Computed values

hexagonal ScMn6Sn2Ge4 (P6/mmm, #191); r2SCAN; Sc 3d PDOS at E_F (states/eV/Sc atom): 0.38; Mn 3d PDOS at E_F (states/eV/Mn atom): 0.51; Sn 5s PDOS at E_F (states/eV/Sn atom): 0.011; Sn 5p PDOS at E_F (states/eV/Sn atom): 0.23; Ge 4s PDOS at E_F (states/eV/Ge atom): 0.024; Ge 4p PDOS at E_F (states/eV/Ge atom): 0.14
tetragonal YPd12Bi3 (P4/mmm, #123); r2SCAN; Y 4d PDOS at E_F (states/eV/Y atom): 0.22; Pd 4d PDOS at E_F (states/eV/Pd atom): 0.36; Bi 6s PDOS at E_F (states/eV/Bi atom): 0.043; Bi 6p PDOS at E_F (states/eV/Bi atom): 0.81
Na15Pb4 (I-43d); r2SCAN; Pb 6s PDOS at E_F (states/eV/Pb atom): 0.004; Pb 6p PDOS at E_F (states/eV/Pb atom): 1.92
tetragonal ZrPt2In7 (I4/mmm, #139); r2SCAN; Zr 4d PDOS at E_F (states/eV/Zr atom): 0.78; Pt 5d PDOS at E_F (states/eV/Pt atom): 0.12; In 5s PDOS at E_F (states/eV/In atom): 0.058; In 5p PDOS at E_F (states/eV/In atom): 0.18
monoclinic Ti3AuC (P2_1/m, #11); r2SCAN; Ti 3d PDOS at E_F (states/eV/Ti atom): 0.83; Au 5d PDOS at E_F (states/eV/Au atom): 0.11; C 2p PDOS at E_F (states/eV/C atom): 0.057
hexagonal TaPtGa (P6_3/mmc, #194); r2SCAN; Ta 5d PDOS at E_F (states/eV/Ta atom): 1.10; Pt 5d PDOS at E_F (states/eV/Pt atom): 0.35; Ga 4s PDOS at E_F (states/eV/Ga atom): 0.021; Ga 4p PDOS at E_F (states/eV/Ga atom): 0.23
Ba4Y2Cu7O15 (Cmmm); r2SCAN; Ba 5d PDOS at E_F (states/eV/Ba atom): 0.013; Y 4d PDOS at E_F (states/eV/Y atom): 0.008; Cu 3d PDOS at E_F (states/eV/Cu atom): 0.29; O 2p PDOS at E_F (states/eV/O atom): 0.17
tetragonal Sc8Al (I4/mmm, #139); r2SCAN; Sc 3d PDOS at E_F (states/eV/Sc atom): 0.99; Al 3p PDOS at E_F (states/eV/Al atom): 0.28
hexagonal Sc2GeTe (P6_3/mmc, #194); r2SCAN; Sc 3d PDOS at E_F (states/eV/Sc atom): 0.21; Ge 4s PDOS at E_F (states/eV/Ge atom): 0.00; Ge 4p PDOS at E_F (states/eV/Ge atom): 0.089; Te 5s PDOS at E_F (states/eV/Te atom): 0.00; Te 5p PDOS at E_F (states/eV/Te atom): 0.061
tetragonal LaSc5Ir4 (P4/mmm, #123); r2SCAN; La 5d PDOS at E_F (states/eV/La atom): 0.93; La 4f PDOS at E_F (states/eV/La atom): 0.12; Sc 3d PDOS at E_F (states/eV/Sc atom): 0.19; Ir 5d PDOS at E_F (states/eV/Ir atom): 0.16
tetragonal HfZr2Ru5B2 (P4/mbm, #127); r2SCAN; Hf 5d PDOS at E_F (states/eV/Hf atom): 0.32; Zr 4d PDOS at E_F (states/eV/Zr atom): 0.49; Ru 4d PDOS at E_F (states/eV/Ru atom): 0.57; B 2p PDOS at E_F (states/eV/B atom): 0.19
La8RhIr3Au3 (R-3m); r2SCAN; La 5d PDOS at E_F (states/eV/La atom): 0.50; La 4f PDOS at E_F (states/eV/La atom): 0.055; Rh 4d PDOS at E_F (states/eV/Rh atom): 0.076; Ir 5d PDOS at E_F (states/eV/Ir atom): 0.082; Au 5d PDOS at E_F (states/eV/Au atom): 0.022
Pb6Sb2AsI3 (C2/m); r2SCAN+rVV10; Pb 6s PDOS at E_F (states/eV/Pb atom): 0.00; Pb 6p PDOS at E_F (states/eV/Pb atom): 0.009; Sb 5s PDOS at E_F (states/eV/Sb atom): 0.004; Sb 5p PDOS at E_F (states/eV/Sb atom): 0.002; As 4s PDOS at E_F (states/eV/As atom): 0.005; As 4p PDOS at E_F (states/eV/As atom): 0.002
tetragonal Sc2CoAu (P4/mmm, #123); r2SCAN; Sc 3d PDOS at E_F (states/eV/Sc atom): 0.52; Co 3d PDOS at E_F (states/eV/Co atom): 0.16; Au 5d PDOS at E_F (states/eV/Au atom): 0.091
trigonal CaHfRuO6 (P-31c, #163); r2SCAN; Ca 3d PDOS at E_F (states/eV/Ca atom): 0.043; Hf 5d PDOS at E_F (states/eV/Hf atom): 0.054; Ru 4d PDOS at E_F (states/eV/Ru atom): 1.51; O 2p PDOS at E_F (states/eV/O atom): 0.42
tetragonal Hf2NiAl8 (P4/mmm, #123); r2SCAN; Hf 5d PDOS at E_F (states/eV/Hf atom): 0.67; Ni 3d PDOS at E_F (states/eV/Ni atom): 0.29; Al 3p PDOS at E_F (states/eV/Al atom): 0.20
TaNi12Si3 (P4/mmm); r2SCAN; Ta 5d PDOS at E_F (states/eV/Ta atom): 0.099; Ni 3d PDOS at E_F (states/eV/Ni atom): 0.21; Si 3p PDOS at E_F (states/eV/Si atom): 0.18
ZrTiPt (Imma); r2SCAN; Zr 4d PDOS at E_F (states/eV/Zr atom): 0.84; Ti 3d PDOS at E_F (states/eV/Ti atom): 0.72; Pt 5d PDOS at E_F (states/eV/Pt atom): 0.19
triclinic MgGa8Al2 (P-1, #2); r2SCAN; Ga 4s PDOS at E_F (states/eV/Ga atom): 0.11; Ga 4p PDOS at E_F (states/eV/Ga atom): 0.27; Al 3p PDOS at E_F (states/eV/Al atom): 0.22
cubic Mo3Ru (Pm-3n, #223); r2SCAN; Mo 4d PDOS at E_F (states/eV/Mo atom): 0.88; Ru 4d PDOS at E_F (states/eV/Ru atom): 1.10
monoclinic HfTi3Si4 (Pm, #6); r2SCAN; Hf 5d PDOS at E_F (states/eV/Hf atom): 0.26; Ti 3d PDOS at E_F (states/eV/Ti atom): 0.44; Si 3p PDOS at E_F (states/eV/Si atom): 0.045
orthorhombic CrRh6Zn5 (Cmmm, #65); r2SCAN; Cr 3d PDOS at E_F (states/eV/Cr atom): 0.65; Rh 4d PDOS at E_F (states/eV/Rh atom): 0.58; Zn 3d PDOS at E_F (states/eV/Zn atom): 0.020
tetragonal BiInSbO6 (P4_2nm, #102); r2SCAN; O 2p PDOS at E_F (states/eV/O atom): 0.24
monoclinic La3Sc2Ga4 (C2/m, #12); r2SCAN; La 5d PDOS at E_F (states/eV/La atom): 0.80; La 4f PDOS at E_F (states/eV/La atom): 0.060; Sc 3d PDOS at E_F (states/eV/Sc atom): 0.79; Ga 4s PDOS at E_F (states/eV/Ga atom): 0.020; Ga 4p PDOS at E_F (states/eV/Ga atom): 0.39
tetragonal La2CuZn3Ge4 (P-4m2, #115); r2SCAN; La 5d PDOS at E_F (states/eV/La atom): 0.24; La 4f PDOS at E_F (states/eV/La atom): 0.12; Cu 3d PDOS at E_F (states/eV/Cu atom): 0.064; Zn 3d PDOS at E_F (states/eV/Zn atom): 0.009; Ge 4s PDOS at E_F (states/eV/Ge atom): 0.028; Ge 4p PDOS at E_F (states/eV/Ge atom): 0.22
triclinic Ba2Cr5S10 (P-1, #2); r2SCAN; Ba 5d PDOS at E_F (states/eV/Ba atom): 0.056; Cr 3d PDOS at E_F (states/eV/Cr atom): 0.28; S 3p PDOS at E_F (states/eV/S atom): 0.29
RuPd7Pt4 (P-3m1); r2SCAN; Ru 4d PDOS at E_F (states/eV/Ru atom): 1.41; Pd 4d PDOS at E_F (states/eV/Pd atom): 1.40; Pt 5d PDOS at E_F (states/eV/Pt atom): 1.34
monoclinic Pu6P5Cl (C2/m, #12); r2SCAN; Pu 6d PDOS at E_F (states/eV/Pu atom): 0.16; Pu 5f PDOS at E_F (states/eV/Pu atom): 1.49; P 3p PDOS at E_F (states/eV/P atom): 0.061; Cl 3p PDOS at E_F (states/eV/Cl atom): 0.024
tetragonal Ti2MoFe5B2 (P4/mbm, #127); r2SCAN; Ti 3d PDOS at E_F (states/eV/Ti atom): 0.10; Mo 4d PDOS at E_F (states/eV/Mo atom): 0.088; Fe 3d PDOS at E_F (states/eV/Fe atom): 0.10; B 2p PDOS at E_F (states/eV/B atom): 0.017
cubic LaScMgGa (F-43m, #216); r2SCAN; La 5d PDOS at E_F (states/eV/La atom): 0.88; La 4f PDOS at E_F (states/eV/La atom): 0.12; Sc 3d PDOS at E_F (states/eV/Sc atom): 1.30; Ga 4s PDOS at E_F (states/eV/Ga atom): 0.026; Ga 4p PDOS at E_F (states/eV/Ga atom): 0.093
Mg2Ag8Al (Immm); r2SCAN; Ag 4d PDOS at E_F (states/eV/Ag atom): 0.035; Al 3p PDOS at E_F (states/eV/Al atom): 0.54
La2PtGa7 (P4mm); r2SCAN; La 5d PDOS at E_F (states/eV/La atom): 0.32; La 4f PDOS at E_F (states/eV/La atom): 0.095; Pt 5d PDOS at E_F (states/eV/Pt atom): 0.12; Ga 4s PDOS at E_F (states/eV/Ga atom): 0.051; Ga 4p PDOS at E_F (states/eV/Ga atom): 0.17